When the band of the rock of CH3 bonded to N (mixed with the antisymmetric deformation of CH3 bonded to N; the highest in wavenumber of 3 such; 2 modes per cell) at the reacting site before the step O-Hf(C5H5)(NMe2)2* → O-HfH(C5H5)(NMe2)* + MeN=CH2 (earlier: HfCp(NMe2)3 binds at O-H and loses NMe2 as HNMe2) on hydroxylated α-cristobalite SiO2(101) (single silanols, 4.9 OH/nm²) (simulation cell of 1.6 nm²) is calculated with PBEsol (remark: not checked against measurements), the infrared intensity (per cell, field normal to the surface) is 39 km/mol.
When substitutional gold in diamond cubic Si (charge +1, spin 1, about Cs symmetry, nucleus: Si with 4 Si at 2.34 to 2.37 Å, 3.92 Å from the atom with the most spin) is calculated with PBEsol on HSE06 geometries (remark: the ground state is unsure), the net spin on the atom (in its Voronoi cell) is 0.030 electrons.